Calculated properties

* GaAlAsSb [P3m1, trigonal], uniaxially strained by +1.6% along [0001]: PET-OMAD-S (machine-learned potential) average volume per atom 26 Å^3/atom